{"formula": "As2Mg", "sg": "I4_122", "case": "Co at the As position", "xc": "r2SCAN, against HSE06's band edges", "defect donor level below the conduction band edge [eV]": 1.18, "trap depth of the deepest defect level, relative to the nearest band edge [eV]": 0.31, "peak emission energy E_em of the defect [eV]": 0.91, "classical carrier capture barrier ΔE_b [eV]": 0.78}
{"formula": "cubic pyrochlore yttrium digermanate", "case": "Ir at the Ge position", "xc": "r2SCAN, against HSE06's band edges", "defect donor level below the conduction band edge [eV]": 2.84, "acceptor energy level E_A measured from the top of the valence band [eV]": 3.24, "trap depth of the deepest defect level, relative to the nearest band edge [eV]": 2.35}
{"formula": "Bi4GeSe7", "sg": "P-3m1", "case": "interstitial Br", "xc": "r2SCAN+rVV10, against HSE06's band edges", "defect donor level below the conduction band edge [eV]": 0.10, "acceptor energy level E_A measured from the top of the valence band [eV]": 0.76, "trap depth of the deepest defect level, relative to the nearest band edge [eV]": 0.10}
{"formula": "PtS2 (platinum disulphide)", "sg": "P-3m1", "case": "Na interstitial defect", "xc": "a hydrogen-like model (on r2SCAN+rVV10's band mass)", "remark": "a hydrogen-like estimate", "defect donor level below the conduction band edge [eV]": 0.02, "trap depth of the deepest defect level, relative to the nearest band edge [eV]": 0.02}
{"formula": "GeIn2N4Zn", "sg": "I-42m", "case": "Ge on the In site", "xc": "a hydrogen-like model (on r2SCAN's band mass)", "remark": "a hydrogen-like estimate", "defect donor level below the conduction band edge [eV]": 0.01, "trap depth of the deepest defect level, relative to the nearest band edge [eV]": 0.01}
{"formula": "AlInO3", "sg": "P6_3/mmc", "case": "H interstitial defect", "xc": "r2SCAN, against HSE06's band edges", "defect donor level below the conduction band edge [eV]": 0.41, "trap depth of the deepest defect level, relative to the nearest band edge [eV]": 0.41, "acceptor energy level E_A measured from the top of the valence band [eV]": 3.64, "E_f(H_i⁺) at the VBM referenced to H2(g) [eV]": -1.36}
{"formula": "ordered Hg0.25Zn0.75Se", "sg": "Pmn2_1", "case": "Na at the Zn position", "xc": "r2SCAN+rVV10, against HSE06's band edges", "defect donor level below the conduction band edge [eV]": 1.59, "acceptor energy level E_A measured from the top of the valence band [eV]": 0.10, "trap depth of the deepest defect level, relative to the nearest band edge [eV]": 0.10}
{"formula": "Ca2Hf3O8", "sg": "C2/m", "case": "Li interstitial defect", "xc": "r2SCAN, against HSE06's band edges", "defect donor level below the conduction band edge [eV]": 0.62, "trap depth of the deepest defect level, relative to the nearest band edge [eV]": 0.62}
{"formula": "AlBBaO4", "sg": "Cm", "case": "Cu at the Al position", "xc": "r2SCAN, against HSE06's band edges", "defect donor level below the conduction band edge [eV]": 5.00, "acceptor energy level E_A measured from the top of the valence band [eV]": 2.05, "trap depth of the deepest defect level, relative to the nearest band edge [eV]": 2.35}
{"formula": "Ag2AlBS4", "sg": "I-4", "case": "H interstitial defect", "xc": "r2SCAN, against HSE06's band edges", "defect donor level below the conduction band edge [eV]": 1.74, "trap depth of the deepest defect level, relative to the nearest band edge [eV]": 1.49, "acceptor energy level E_A measured from the top of the valence band [eV]": 1.49, "formation energy of H_i⁺ at the VBM [eV]": 0.40}
{"formula": "Cd5O6Zn", "sg": "C2/m", "case": "Cu interstitial defect", "xc": "a hydrogen-like model (on r2SCAN's band mass)", "remark": "a hydrogen-like estimate", "defect donor level below the conduction band edge [eV]": 0.00}
{"formula": "rock-salt magnesium monosulfide", "case": "N at the S position", "xc": "r2SCAN, against HSE06's band edges", "defect donor level below the conduction band edge [eV]": 3.04, "acceptor energy level E_A measured from the top of the valence band [eV]": 0.76, "trap depth of the deepest defect level, relative to the nearest band edge [eV]": 0.76}
{"formula": "ordered Ga0.5Al0.5Sb", "sg": "P-4m2", "case": "I interstitial defect", "xc": "r2SCAN+rVV10, against HSE06's band edges", "defect donor level below the conduction band edge [eV]": 0.16, "trap depth of the deepest defect level, relative to the nearest band edge [eV]": 0.16}
{"formula": "SiSe2", "sg": "Ibam", "case": "V on Si's site", "xc": "r2SCAN+rVV10, against HSE06's band edges", "defect donor level below the conduction band edge [eV]": 2.40, "acceptor energy level E_A measured from the top of the valence band [eV]": 1.74, "trap depth of the deepest defect level, relative to the nearest band edge [eV]": 0.88}
{"formula": "N3ScY2", "sg": "P-3m1", "case": "H interstitial defect", "xc": "a hydrogen-like model (on r2SCAN's band mass)", "remark": "a hydrogen-like estimate", "defect donor level below the conduction band edge [eV]": 0.00, "trap depth of the deepest defect level, relative to the nearest band edge [eV]": 0.00}
{"formula": "zircon-type scandium orthovanadate", "sg": "I4_1/amd", "case": "Ru at the vanadium position", "xc": "r2SCAN, against HSE06's band edges", "defect donor level below the conduction band edge [eV]": 1.55, "acceptor energy level E_A measured from the top of the valence band [eV]": 3.28, "trap depth of the deepest defect level, relative to the nearest band edge [eV]": 1.55, "peak emission energy E_em of the defect [eV]": 1.67, "classical carrier capture barrier ΔE_b [eV]": 0.73}
{"formula": "ordered Mg0.25Cd0.75S", "sg": "P-43m", "case": "As at the S position", "xc": "r2SCAN+rVV10, against HSE06's band edges", "defect donor level below the conduction band edge [eV]": 2.07, "acceptor energy level E_A measured from the top of the valence band [eV]": 1.29, "trap depth of the deepest defect level, relative to the nearest band edge [eV]": 1.29, "peak emission energy E_em of the defect [eV]": 1.00, "classical carrier capture barrier ΔE_b [eV]": 0.60}
{"formula": "MgSe3Zn2", "sg": "Cc", "case": "In at the Zn position", "xc": "r2SCAN, against HSE06's band edges", "defect donor level below the conduction band edge [eV]": 0.40, "trap depth of the deepest defect level, relative to the nearest band edge [eV]": 0.40}
{"formula": "ordered Ga0.25Al0.75N", "sg": "Pm", "case": "Ni at the Ga position", "xc": "r2SCAN, against HSE06's band edges", "defect donor level below the conduction band edge [eV]": 4.20, "acceptor energy level E_A measured from the top of the valence band [eV]": 2.67, "trap depth of the deepest defect level, relative to the nearest band edge [eV]": 2.26, "peak emission energy E_em of the defect [eV]": 2.17, "classical carrier capture barrier ΔE_b [eV]": 2.34}
{"formula": "Ag2CdSiSe2S2", "sg": "C2", "case": "Co on Si's site", "xc": "r2SCAN, against HSE06's band edges", "defect donor level below the conduction band edge [eV]": 1.39, "acceptor energy level E_A measured from the top of the valence band [eV]": 0.69, "trap depth of the deepest defect level, relative to the nearest band edge [eV]": 0.69}
{"formula": "α-quartz SiO2", "sg": "P3221", "case": "V on Si's site", "xc": "r2SCAN, against HSE06's band edges", "defect donor level below the conduction band edge [eV]": 4.47, "acceptor energy level E_A measured from the top of the valence band [eV]": 5.17, "trap depth of the deepest defect level, relative to the nearest band edge [eV]": 3.31}
{"formula": "Ca2ZrO4", "sg": "Pbam", "case": "Y on Ca's site", "xc": "r2SCAN, against HSE06's band edges", "defect donor level below the conduction band edge [eV]": 0.59, "trap depth of the deepest defect level, relative to the nearest band edge [eV]": 0.59}
{"formula": "Ag2Ga2SeS3", "sg": "C2", "case": "Ge on Se's site", "xc": "r2SCAN, against HSE06's band edges", "defect donor level below the conduction band edge [eV]": 1.42, "acceptor energy level E_A measured from the top of the valence band [eV]": 1.29, "trap depth of the deepest defect level, relative to the nearest band edge [eV]": 0.74}
{"formula": "Sr6CaSn(BO3)6", "sg": "R-3", "case": "interstitial Na", "xc": "r2SCAN, against HSE06's band edges", "defect donor level below the conduction band edge [eV]": 1.92, "trap depth of the deepest defect level, relative to the nearest band edge [eV]": 1.92}
{"formula": "ordered In0.875Ga0.125P", "sg": "F-43m", "case": "Cu interstitial defect", "xc": "a hydrogen-like model (on r2SCAN+rVV10's band mass)", "remark": "a hydrogen-like estimate", "defect donor level below the conduction band edge [eV]": 0.01, "trap depth of the deepest defect level, relative to the nearest band edge [eV]": 0.01}
{"formula": "ordered Zr0.75Ti0.25O2", "sg": "I-42m", "case": "Fe interstitial defect", "xc": "r2SCAN, against HSE06's band edges", "defect donor level below the conduction band edge [eV]": 1.15, "trap depth of the deepest defect level, relative to the nearest band edge [eV]": 2.19}
{"formula": "8H-carborundum", "sg": "P6_3mc", "case": "vanadium at the Si position", "xc": "r2SCAN, against HSE06's band edges", "defect donor level below the conduction band edge [eV]": 1.13, "acceptor energy level E_A measured from the top of the valence band [eV]": 2.29, "trap depth of the deepest defect level, relative to the nearest band edge [eV]": 1.13}
{"formula": "In2TiO5 (indium titanate)", "sg": "Pnma", "case": "Zn at the In position", "xc": "r2SCAN, against HSE06's band edges", "defect donor level below the conduction band edge [eV]": 2.54, "trap depth of the deepest defect level, relative to the nearest band edge [eV]": 1.15, "depth of the impurity acceptor level above the top of the valence band [eV]": 1.15}
{"formula": "Ag2HgS3SiTe", "sg": "Cm", "case": "Co interstitial defect", "xc": "r2SCAN+rVV10, against HSE06's band edges", "defect donor level below the conduction band edge [eV]": 0.40, "trap depth of the deepest defect level, relative to the nearest band edge [eV]": 0.40}
{"formula": "β-gallium monosulfide", "sg": "P6_3/mmc", "case": "N interstitial defect", "xc": "r2SCAN+rVV10, against HSE06's band edges", "defect donor level below the conduction band edge [eV]": 2.33, "acceptor energy level E_A measured from the top of the valence band [eV]": 0.42, "trap depth of the deepest defect level, relative to the nearest band edge [eV]": 0.42}
{"formula": "CO2", "sg": "Pa-3", "case": "interstitial Br", "xc": "r2SCAN+rVV10, against HSE06's band edges", "defect donor level below the conduction band edge [eV]": 7.03, "acceptor energy level E_A measured from the top of the valence band [eV]": 4.69, "trap depth of the deepest defect level, relative to the nearest band edge [eV]": 4.05}
{"formula": "monoclinic WO3", "sg": "P21/c", "case": "Mn on W's site", "xc": "r2SCAN, against HSE06's band edges", "defect donor level below the conduction band edge [eV]": 1.85, "acceptor energy level E_A measured from the top of the valence band [eV]": 1.15, "trap depth of the deepest defect level, relative to the nearest band edge [eV]": 1.42}